Calculated properties

r²SCAN predicts that a (110) slab of tetragonal CuNb₂Ti [P4mm] (slab thickness = 6.9 Å) has a work function of 4.4 eV.

HISS gives a Hf-on-Y substitution in orthorhombic IrSiY [Pnma] (with 25% hafnium) a density of states within about 0.4 eV of the Fermi level of 0.248 states/eV per atom.

PBEsol gives orthorhombic Al₃As₄Ga₂Sb [Imm2] a hole mass (harmonic mean over directions) of 0.161 m_e, a shear modulus (Hill average) of 37.89 GPa, a Young's modulus (Hill average) of 95.57 GPa, a Poisson's ratio (Hill average) of 0.261 and a Vickers hardness (empirical estimate) of 5.721 GPa.

vdW-DF3-opt1 gives cubic SrTl₃ [Pm-3m] a density of states within about 0.2 eV of the Fermi level of 0.646 states/eV per atom and a mean Fermi velocity of 8.062 10⁵ m/s.